Simulation summary

At the AM05 level, Ga₄N₃As (P3m1) ((10-10)-plane biaxial strain: +3%, cell clamped out of plane) shows a density of states within about 0.2 eV of the Fermi energy of 0.105 states/eV per atom.
At the WC level, SrNiGe (P4/nmm) shows a density of states within about 0.2 eV of the Fermi energy of 0.808 states/eV per atom.